BLYP predicts that I incorporated on the Se sublattice in antifluorite Li2Se (1 of 16 replaced) (remark: doubtful: it includes the strain energy of another functional's geometry) has a substitution energy of 2.98 eV.

DFT (PBEsol) predicts that the (110) surface plane of cubic MoTi (Pm-3m) (4.4-Å-thick slab) has a work function of 4.55 eV.